the reaction cyclo[C(CH3)(O)CHCHCHCH]* → (MeCp)* + O* on Pt(111) by rev-vdW-DF2 (remark: this method missed its lab check) -> barrier height from the adsorbed reactant to the transition state 0.95 eV